First-principles data

At the DFT-PBEsol level, Cr1 Pt8 (space group I4/mmm) shows an EPC constant λ for minority-spin electrons of 0.33 and a minority-spin transport electron-phonon coupling constant of 0.35.
At the DFT-r2SCAN level, In1 Pd1 Tm1 (space group P-62m) shows an EPC constant λ of 0.62, a share of the total EPC constant due to the three lowest-frequency phonon branches of 29 %, a superconducting Tc without 4f moments of 1.8 K, an anisotropic-gap critical temperature with the 4f electrons treated as non-magnetic of 2.0 K, a superconducting transition temperature from the McMillan equation without 4f moments of 1.9 K and a Tc (Allen-Dynes, no 4f moments) of 2.0 K.
At the DFT-r2SCAN level, YbZn2Sb2 (space group P-3m1) shows an EPC constant λ of 0.12, a share of the total EPC constant due to the three lowest-frequency phonon branches of 55 %, a Tc of 0.00 K, a superconducting critical temperature Tc (anisotropic calculation) of 0.00 K, a Sommerfeld constant γ including the electron-phonon factor (1 + λ) of 2.6 mJ/(K² mol of formula units) and a density of states at the Fermi level for both spins of 0.19 per eV per atom.
According to PBEsol + spin-orbit coupling, In1 Pt5 Si1 (space group P4/mmm) has an EPC constant λ of 0.30, a share of the total EPC constant due to the three lowest-frequency phonon branches of 31 %, a Tc of 0.00 K, a superconducting critical temperature Tc (anisotropic calculation) of 0.00 K, a Sommerfeld constant γ including the electron-phonon factor (1 + λ) of 11 mJ/(K² mol of formula units) and a density of states at the Fermi level for both spins of 0.51 per eV per atom.
According to DFT-r2SCAN, half-Heusler MgCuBi (space group F-43m) has an EPC constant λ of 0.17, a share of the total EPC constant due to the three lowest-frequency phonon branches of 66 %, a Tc of 0.00 K, a superconducting critical temperature Tc (anisotropic calculation) of 0.00 K, a Sommerfeld constant γ including the electron-phonon factor (1 + λ) of 1.2 mJ/(K² mol of formula units) and a density of states at the Fermi level for both spins of 0.15 per eV per atom.
According to DFT-r2SCAN, Al2 Au2 Th1 (space group P4/nmm) has an EPC constant λ of 0.33, a share of the total EPC constant due to the three lowest-frequency phonon branches of 22 %, a Tc of 0.00 K, a superconducting critical temperature Tc (anisotropic calculation) of 0.00 K, a Sommerfeld constant γ including the electron-phonon factor (1 + λ) of 5.6 mJ/(K² mol of formula units) and a density of states at the Fermi level for both spins of 0.36 per eV per atom.
At the DFT-r2SCAN level, As1 Hf1 Pd1 (space group P-62m) shows an EPC constant λ of 0.83, a share of the total EPC constant due to the three lowest-frequency phonon branches of 34 %, a Tc of 4.5 K, a superconducting critical temperature Tc (anisotropic calculation) of 4.9 K, a superconducting transition temperature from the McMillan formula of 4.8 K and an Allen–Dynes Tc of 5.0 K.
According to DFT-r2SCAN, Mo3 Nb4 Ru1 (space group Pmmm) has an EPC constant λ of 0.30, a share of the total EPC constant due to the three lowest-frequency phonon branches of 15 %, a Tc of 0.00 K, a superconducting critical temperature Tc (anisotropic calculation) of 0.00 K, a Sommerfeld constant γ including the electron-phonon factor (1 + λ) of 13 mJ/(K² mol of formula units) and a density of states at the Fermi level for both spins of 0.52 per eV per atom.
At the DFT-r2SCAN level, Cu2Al3 (space group P-3m1) shows an EPC constant λ of 0.23, a share of the total EPC constant due to the three lowest-frequency phonon branches of 31 %, a Tc of 0.00 K, a superconducting critical temperature Tc (anisotropic calculation) of 0.00 K, a Sommerfeld constant γ including the electron-phonon factor (1 + λ) of 2.8 mJ/(K² mol of formula units) and a density of states at the Fermi level for both spins of 0.19 per eV per atom.
According to DFT-r2SCAN, Ba1 P4 Pd2 (space group I4/mmm) has an EPC constant λ of 0.38, a share of the total EPC constant due to the three lowest-frequency phonon branches of 33 %, a Tc of 0.17 K, a superconducting critical temperature Tc (anisotropic calculation) of 0.43 K, a superconducting transition temperature from the McMillan formula of 0.22 K and an Allen–Dynes Tc of 0.22 K.
At the PBEsol + spin-orbit coupling level, ScAu2 (space group I4/mmm) shows an EPC constant λ of 0.18, a share of the total EPC constant due to the three lowest-frequency phonon branches of 47 %, a Tc of 0.00 K, a superconducting critical temperature Tc (anisotropic calculation) of 0.00 K, a Sommerfeld constant γ including the electron-phonon factor (1 + λ) of 2.9 mJ/(K² mol of formula units) and a density of states at the Fermi level for both spins of 0.35 per eV per atom.
According to DFT-r2SCAN, Ge3 Pt1 Sr1 (space group I4mm) has an EPC constant λ of 0.44, a share of the total EPC constant due to the three lowest-frequency phonon branches of 28 %, a Tc of 0.48 K, a superconducting critical temperature Tc (anisotropic calculation) of 0.51 K, a superconducting transition temperature from the McMillan formula of 0.56 K and an Allen–Dynes Tc of 0.57 K. In the lab, it shows a superconducting temperature of 1 K (BaNiSn3 type, polycrystal, resistivity).
At the PBEsol + spin-orbit coupling level, YMg2ZrAu4 (space group P4/mmm) shows an EPC constant λ of 0.79, a share of the total EPC constant due to the three lowest-frequency phonon branches of 52 %, a Tc of 2.1 K, a superconducting critical temperature Tc (anisotropic calculation) of 2.3 K, a superconducting transition temperature from the McMillan formula of 2.4 K and an Allen–Dynes Tc of 2.5 K.
According to DFT-r2SCAN, Ga3 Ho1 Ru1 (space group Pm-3m) has an EPC constant λ of 0.41, a share of the total EPC constant due to the three lowest-frequency phonon branches of 16 %, a superconducting Tc without 4f moments of 0.27 K, an anisotropic-gap critical temperature with the 4f electrons treated as non-magnetic of 0.26 K, a superconducting transition temperature from the McMillan equation without 4f moments of 0.32 K and a Tc (Allen-Dynes, no 4f moments) of 0.33 K.
According to DFT-PBEsol, Co2 Ga7 Mg3 (space group C2/c) has an EPC constant λ of 0.35, a share of the total EPC constant due to the three lowest-frequency phonon branches of 9 %, a Tc of 0.00 K, a superconducting critical temperature Tc (anisotropic calculation) of 0.11 K, a Sommerfeld constant γ including the electron-phonon factor (1 + λ) of 14 mJ/(K² mol of formula units) and a density of states at the Fermi level for both spins of 0.38 per eV per atom.
According to DFT-r2SCAN, Ru (space group P63/mmc) has an EPC constant λ of 0.89, a share of the total EPC constant due to the three lowest-frequency phonon branches of 44 %, a Tc of 10 K, a superconducting critical temperature Tc (anisotropic calculation) of 10 K, a superconducting transition temperature from the McMillan formula of 10 K and an Allen–Dynes Tc of 11 K. In the lab, Ru (hcp, P63/mmc) shows an electron–phonon coupling constant of 0.47 and a superconducting temperature of 0.48 K.
At the DFT-r2SCAN level, Co1 Ge2 (space group Cmce) shows an EPC constant λ of 0.23, a share of the total EPC constant due to the three lowest-frequency phonon branches of 14 %, a Tc of 0.00 K, a superconducting critical temperature Tc (anisotropic calculation) of 0.00 K, a Sommerfeld constant γ including the electron-phonon factor (1 + λ) of 2.9 mJ/(K² mol of formula units) and a density of states at the Fermi level for both spins of 0.34 per eV per atom.
According to PBEsol + spin-orbit coupling, Cu1 Hf1 Si2 (space group P4/nmm) has an EPC constant λ of 0.35, a share of the total EPC constant due to the three lowest-frequency phonon branches of 20 %, a Tc of 0.14 K, a superconducting critical temperature Tc (anisotropic calculation) of 0.16 K, a superconducting transition temperature from the McMillan formula of 0.17 K and an Allen–Dynes Tc of 0.17 K.
At the DFT-r2SCAN level, HfTiN2 (space group I41/amd) shows an EPC constant λ of 0.98, a share of the total EPC constant due to the three lowest-frequency phonon branches of 24 %, a Tc of 15 K, a superconducting critical temperature Tc (anisotropic calculation) of 16 K, a superconducting transition temperature from the McMillan formula of 16 K and an Allen–Dynes Tc of 17 K.
At the DFT-r2SCAN level, Ca1 Pd2 Si2 (space group I4/mmm) shows an EPC constant λ of 0.44, a share of the total EPC constant due to the three lowest-frequency phonon branches of 41 %, a Tc of 0.61 K, a superconducting critical temperature Tc (anisotropic calculation) of 0.71 K, a superconducting transition temperature from the McMillan formula of 0.75 K and an Allen–Dynes Tc of 0.76 K.
At the DFT-r2SCAN level, YZr4N4 (space group I4/m) shows an EPC constant λ of 0.56, a share of the total EPC constant due to the three lowest-frequency phonon branches of 11 %, a Tc of 4.0 K, a superconducting critical temperature Tc (anisotropic calculation) of 5.8 K, a superconducting transition temperature from the McMillan formula of 4.6 K and an Allen–Dynes Tc of 4.7 K.
At the DFT-r2SCAN level, Ge1 Sc1 Se1 (space group P4/nmm) shows an EPC constant λ of 0.57, a share of the total EPC constant due to the three lowest-frequency phonon branches of 33 %, a Tc of 2.2 K, a superconducting critical temperature Tc (anisotropic calculation) of 2.8 K, a superconducting transition temperature from the McMillan formula of 2.4 K and an Allen–Dynes Tc of 2.4 K.
According to DFT-PBEsol, Co2 Pt3 (space group I4/mmm) has an EPC constant λ for minority-spin electrons of 0.47 and a minority-spin transport electron-phonon coupling constant of 0.55.
At the DFT-r2SCAN level, γ-brass Cu5Zn8 shows an EPC constant λ of 0.20, a share of the total EPC constant due to the three lowest-frequency phonon branches of 15 %, a Tc of 0.00 K, a superconducting critical temperature Tc (anisotropic calculation) of 0.00 K, a Sommerfeld constant γ including the electron-phonon factor (1 + λ) of 5.1 mJ/(K² mol of formula units) and a density of states at the Fermi level for both spins of 0.14 per eV per atom.
At the DFT-r2SCAN level, As1 Nb3 Te3 (space group P63/m) shows an EPC constant λ of 0.29, a share of the total EPC constant due to the three lowest-frequency phonon branches of 12 %, a Tc of 0.00 K, a superconducting critical temperature Tc (anisotropic calculation) of 0.00 K, a Sommerfeld constant γ including the electron-phonon factor (1 + λ) of 6.9 mJ/(K² mol of formula units) and a density of states at the Fermi level for both spins of 0.33 per eV per atom.
According to DFT-r2SCAN, Mg1 Rh1 Y1 (space group Pnma) has an EPC constant λ of 0.31, a share of the total EPC constant due to the three lowest-frequency phonon branches of 22 %, a Tc of 0.00 K, a superconducting critical temperature Tc (anisotropic calculation) of 0.00 K, a Sommerfeld constant γ including the electron-phonon factor (1 + λ) of 4.6 mJ/(K² mol of formula units) and a density of states at the Fermi level for both spins of 0.50 per eV per atom.
According to DFT-r2SCAN, L10 PtZn has an EPC constant λ of 0.16, a share of the total EPC constant due to the three lowest-frequency phonon branches of 75 %, a Tc of 0.00 K, a superconducting critical temperature Tc (anisotropic calculation) of 0.00 K, a Sommerfeld constant γ including the electron-phonon factor (1 + λ) of 1.1 mJ/(K² mol of formula units) and a density of states at the Fermi level for both spins of 0.21 per eV per atom.
According to DFT-r2SCAN, Cu4 Ge4 Y3 (space group Immm) has an EPC constant λ of 0.18, a share of the total EPC constant due to the three lowest-frequency phonon branches of 18 %, a Tc of 0.00 K, a superconducting critical temperature Tc (anisotropic calculation) of 0.00 K, a Sommerfeld constant γ including the electron-phonon factor (1 + λ) of 5.7 mJ/(K² mol of formula units) and a density of states at the Fermi level for both spins of 0.19 per eV per atom.
According to DFT-r2SCAN, La2Rh2Ga (space group Cmce) has an EPC constant λ of 1.48, a share of the total EPC constant due to the three lowest-frequency phonon branches of 40 %, a Tc of 8.4 K, a superconducting critical temperature Tc (anisotropic calculation) of 8.7 K, a superconducting transition temperature from the McMillan formula of 7.9 K and an Allen–Dynes Tc of 8.8 K.
At the DFT-r2SCAN level, MnP-type ZrTe shows an EPC constant λ of 0.28, a share of the total EPC constant due to the three lowest-frequency phonon branches of 27 %, a Tc of 0.00 K, a superconducting critical temperature Tc (anisotropic calculation) of 0.00 K, a Sommerfeld constant γ including the electron-phonon factor (1 + λ) of 2.4 mJ/(K² mol of formula units) and a density of states at the Fermi level for both spins of 0.39 per eV per atom.
According to DFT-r2SCAN, N1 Zn1 Zr2 (space group Cmcm) has an EPC constant λ of 0.64, a share of the total EPC constant due to the three lowest-frequency phonon branches of 34 %, a Tc of 3.3 K, a superconducting critical temperature Tc (anisotropic calculation) of 3.7 K, a superconducting transition temperature from the McMillan formula of 3.9 K and an Allen–Dynes Tc of 4.1 K.
At the DFT-r2SCAN level, hexagonal Pd2Ge (space group P-62m) shows an EPC constant λ of 0.31, a share of the total EPC constant due to the three lowest-frequency phonon branches of 40 %, a Tc of 0.00 K, a superconducting critical temperature Tc (anisotropic calculation) of 0.00 K, a Sommerfeld constant γ including the electron-phonon factor (1 + λ) of 1.9 mJ/(K² mol of formula units) and a density of states at the Fermi level for both spins of 0.21 per eV per atom.